First-principles data

compound	symmetry	method	permittivity at 633 nm (ε1)	permittivity at 633 nm (ε2)
Y₃Zr₃Rh₉Si₂	P6̄2m	r²SCAN	-0.94	19
SrLaSn2	P4/mmm	r²SCAN	-0.78	17
MgNiSn2	Cmcm	r²SCAN	-6.9	25
SrMg₁₀Pd₂	Fmmm	r²SCAN	-16	12
NbVGaC	P3̄m1	r²SCAN	8.8	20
LaVSi₃	P6₃/mmc	r²SCAN	16	25
Sr₄Ca₃Sn₃N₂	Cmmm	r²SCAN	10	10
Hf₃PN₆	Cmc2₁	r²SCAN	5.0	1.4
Hf₃Au₄Si₂	P6̄2m	r²SCAN	11	18
Ca2AuGa7	P-4m2	r²SCAN	0.15	28
Ba₃Au₂	P3̄m1	r²SCAN	-5.9	6.7
LaYZn₂Ga₂	P3̄m1	r²SCAN	-0.69	15
SrNi₅Si₂	Immm	r²SCAN	-7.8	17
ZrCuInGa	Pmmm	r²SCAN	9.1	18
cubic Laves phase ErAl₂	-	r²SCAN	3.6	39
CrMnIr₂	P4/mmm	r²SCAN	12	36
LaIr₂Al₃	Cmcm	r²SCAN	-5.7	15
BaRuGe3	I4mm	r²SCAN	-8.3	16
La₂InTe	Pmmm	r2SCAN+rVV10	0.79	9.5
YNi₄Zn₈	I4/mmm	r²SCAN	-2.4	17
Y2ScAu6	C2/m	r²SCAN	-0.44	16
ScZrN2	R-3m	r²SCAN	-4.4	1.1
BaMgRhGa₂	P4/mmm	r²SCAN	9.4	16
La2PdSn6	Amm2	r²SCAN	-0.87	18
SrLa₂Sn₉	P4/mmm	r²SCAN	-22	21
Cs₂TlF₆	Fm3̄m	r²SCAN	4.5	0.04
CrIrAl5	P4/mmm	r²SCAN	-1.8	21
Ca₂MgRh₄Ga₃	P4̄m2	r²SCAN	-6.8	19
pyrochlore Y₂Rh₂O₇	-	r²SCAN	5.7	0.37
CoNiZnGe	F4̄3m	r²SCAN	2.3	15
NbNi₂B₄	Immm	r²SCAN	2.4	21
MgZr₄Ru₅	P4/mmm	r²SCAN	5.1	19